amorphous In-Ga-O with In:Ga = 3:1, O atom (bonded to 3 In and 1 Ga; 3.49 Å from the defect) at an O vacancy (charge 0; the missing O was bonded to 4 In; nearest metals In at 1.5 Å, In at 2.2 Å, In at 2.2 Å, In at 2.5 Å and In at 3.7 Å)
functional: HSE06 on r2SCAN geometries
remark: such values missed their lab check; a learned potential made the glass; the sign means little, as η is near 1
¹⁷O QCC (C_Q): 1.76 MHz

isolated Ta adatom at a close-packed step edge of V(110)
functional: RPBE
remark: the same calculation in r2SCAN+rVV10 missed its lab check on barriers; the adatom is metastable, as it's lower once it enters or rearranges the surface
activation energy for adatom hopping on the upper terrace: 0.220 eV
edge-diffusion activation barrier at the lower step edge (hop mechanism): 0.268 eV
activation energy for hopping down over the step edge, starting at the upper edge: 1.603 eV
excess energy of the hop-down transition state over the terrace-hop transition state: 1.500 eV
descent saddle-point energy for the exchange mechanism, relative to the upper-edge adsorption site: 0.103 eV
Ehrlich–Schwoebel barrier for exchange (step-descent saddle energy minus terrace saddle energy): 0.000 eV